Computed values

At the r2SCAN meta-GGA level, a Ga atom (bonded to 5 O; 3.12 Å from the defect) at interstitial H (charge -1; as a hydroxyl; nearest metals Ga at 2.2 Å, Zn at 2.5 Å, Ga at 2.5 Å, Ga at 2.7 Å and Ga at 3.1 Å) in Ga-Zn-O in the amorphous phase (Ga:Zn at. ratio 5:1) (remark: not checked against measurements; a learned potential made the glass; metals trap two of the electrons; includes a lasting rearrangement of the glass; without the cell's charged background, about 0.2 eV higher per unit of positive charge; with the core hole its sign may differ) shows a Ga 1s XPS binding energy shift (initial-state approximation) referenced to the mean of all Ga sites in the defect-free film of -0.07 eV and an initial-state gallium 1s core-electron binding energy minus that of the same atom without the defect of -0.10 eV.
According to r2SCAN meta-GGA, a Ga atom (bonded to 4 O; 2.69 Å from the defect) at interstitial H (charge -1; as H on metal; nearest metals In at 1.8 Å, Ga at 2.5 Å, Ga at 2.7 Å, Ga at 2.9 Å and Ga at 3.0 Å) in In-Ga-O in the amorphous phase (In:Ga at. ratio 1:5) (remark: not checked against measurements; a learned potential made the glass; usually not the lowest form at this charge; without the cell's charged background, about 0.2 eV higher per unit of positive charge; with the core hole its sign may differ) has a Ga 1s XPS binding energy shift (initial-state approximation) referenced to the mean of all Ga sites in the defect-free film of -0.39 eV and an initial-state gallium 1s core-electron binding energy minus that of the same atom without the defect of -0.11 eV.
According to r2SCAN meta-GGA, a Ga atom (bonded to 4 O; 2.88 Å from the defect) at interstitial H (charge +1; as a hydroxyl; nearest metals Ga at 2.3 Å, Ga at 2.4 Å, Ga at 2.4 Å, Ga at 2.5 Å and Ga at 2.9 Å) in amorphous Ga2O3 (a-Ga2O3) (remark: not checked against measurements; a learned potential made the glass; without the cell's charged background, about 0.2 eV higher per unit of positive charge; with the core hole its sign may differ) has a Ga 1s XPS binding energy shift (initial-state approximation) referenced to the mean of all Ga sites in the defect-free film of 0.51 eV and an initial-state gallium 1s core-electron binding energy minus that of the same atom without the defect of 0.20 eV.
At the r2SCAN meta-GGA level, a Ga atom (bonded to 4 O; 3.68 Å from the defect) at an O vacancy holding one H (charge -1; as H on metal; the missing O was bonded to 2 Ga and 1 Zn; nearest metals Ga at 1.2 Å, Ga at 1.7 Å, Zn at 2.7 Å, Ga at 3.5 Å and Zn at 3.6 Å) in Ga-Zn-O in the amorphous phase (Ga:Zn at. ratio 1:1) (remark: not checked against measurements; a learned potential made the glass; metals trap two of the electrons; without the cell's charged background, about 0.2 eV higher per unit of positive charge; with the core hole its sign may differ) shows a Ga 1s XPS binding energy shift (initial-state approximation) referenced to the mean of all Ga sites in the defect-free film of -0.03 eV and an initial-state gallium 1s core-electron binding energy minus that of the same atom without the defect of -0.02 eV.
According to r2SCAN meta-GGA, a Ga atom (bonded to 4 O; 3.97 Å from the defect) at an O vacancy holding one H (charge -1; as H on metal; the missing O was bonded to 4 In; nearest metals In at 2.0 Å, In at 2.2 Å, In at 2.4 Å, In at 2.6 Å and Ga at 3.4 Å) in In-Ga-O in the amorphous phase (In:Ga at. ratio 2:1) (remark: not checked against measurements; a learned potential made the glass; it may ionize in a larger cell; metals trap two of the electrons, and in HSE06 such forms are almost never as stable as charge +1; includes a lasting rearrangement of the glass; without the cell's charged background, about 0.2 eV higher per unit of positive charge; with the core hole its sign may differ) has a Ga 1s XPS binding energy shift (initial-state approximation) referenced to the mean of all Ga sites in the defect-free film of -0.04 eV and an initial-state gallium 1s core-electron binding energy minus that of the same atom without the defect of 0.46 eV.